Q: What does RPBE give for volume diffusion of Br in fcc Rh (remark: the same calculation in r2SCAN missed its lab check)?
A: The Q = E_f + Em (E_f = 0 if no defect must form) is 2.72 eV.

Q: What does RPBE+D4 give for H diffusion in bulk Cu (remark: the same calculation in r2SCAN missed its lab check)?
A: The Q = E_f + Em (E_f = 0 if no defect must form) is 0.44 eV.

Task: estimate the RPBE result for Hf diffusion in bulk Ir (remark: the same calculation in r2SCAN missed its lab check).
Answer: Q = E_f + Em (E_f = 0 if no defect must form) 3.91 eV

Q: What does GGA-PBEsol give for diffusion of P along the (11-22)[1-100] symmetric tilt GB in hcp Ru (remark: the same calculation in r2SCAN missed its lab check)?
A: The [1-100] diffusion activation energy, migration plus any defect formation is 3.62 eV, the [11-2-3] diffusion activation energy, migration plus any defect formation is 3.05 eV, the activation energy difference relative to bulk diffusion, along the easiest direction is -0.91 eV and the activation energy of the triple product sδD_gb minus that of bulk diffusion (easiest direction) is -1.53 eV.

Q: What does r²SCAN give for Ta diffusion along the Σ3 (111)[1-10] symmetric tilt grain boundary in bcc Mo (remark: this method missed its lab check)?
A: The [1-10] diffusion activation energy, migration plus any defect formation is 2.33 eV, the [11-2] diffusion activation energy, migration plus any defect formation is 2.33 eV, the activation energy difference relative to bulk diffusion, along the easiest direction is -2.16 eV and the activation energy of the triple product sδD_gb minus that of bulk diffusion (easiest direction) is -2.13 eV.